Simulation summary

crystal & case & theory & remark & result \\
\hline
unsupported ($\bar{1}$01) nanosheet comprising 4 cationic layers of m-HfO$_{2}$ (P21/c) & no adsorbates & one-shot HSE06 on r2SCAN+rVV10 orbitals and geometries & not checked against measurements; the film left that phase as it relaxed, and what it became depends on the search & excess energy per surface area (mean of both faces, relative to the crystal) 1.409 J/m²; energy relative to the bulk monoclinic (P21/c) phase 762.6 meV per cation \\
T-phase (P42/nmc) ZrO$_{2}$ (110) film with 2 layers of metal ions and vacuum on both sides & indexing cell: 3.6 × 3.6 × 5.2 Å, surface substitution: O → 2 F, count on each face: 2 per 26 Å² cell & r2SCAN+rVV10 & not checked against measurements; the film left that phase as it relaxed, and what it became depends on the search & excess energy per surface area (mean of both faces, relative to the crystal and free HF and H2O at 0 K) -1.463 J/m²; energy relative to the bulk monoclinic (P21/c) phase and free HF and H2O at 0 K -1146.7 meV per cation; magnitude of the difference between its faces' vacuum levels 0.00 eV \\
substrate-free Hf$_{0.5}$Zr$_{0.5}$O$_{2}$ film with a thickness of 8 cation layers, cut parallel to the (100) plane of the polar Pca21 crystal & in-plane cell relaxed, areas from the as-cut cell, no adsorbates, polar axis along [001], Hf and Zr on alternating planes, faces identified by the as-cut polarization & PBEsol on r2SCAN+rVV10 geometries & not checked against measurements; the film left that phase as it relaxed, and what it became depends on the search & excess energy per surface area (mean of both faces, relative to the crystal) 1.177 J/m²; energy relative to the bulk monoclinic (P21/c) phase 289.4 meV per cation; vacuum level at the polarization's positive face minus that at its negative face 0.00 eV \\
a free-standing (0001) film of 5 cation layers cut from wurtzite (P63mc) AlN & bare, faces named by its polarization as cut & one-shot HSE06 on r2SCAN+rVV10 orbitals and geometries & not checked against measurements; the film left that phase as it relaxed, and what it became depends on the search & excess energy per surface area (mean of both faces, relative to the crystal) 2.623 J/m²; energy relative to the bulk wurtzite (P63mc) phase 545.7 meV per cation \\